Computed values

With r2SCAN-L, we obtain for silver incorporated on the copper sublattice (Ag_{Cu}) in Cu4SrAs2 (space group #136) (on 1 of 16 sublattice sites) a density of states within about 0.4 eV of the Fermi level of 0.236 states/eV per atom.